DFT results

Crystal & Symmetry & System & Functional & Ionization energy [eV] \\
\hline
Pb$_5$S$_4$Se(100) slab & #12 & d$_{slab}$ = 6.2 Å & DFT (PBE) & 4.67 \\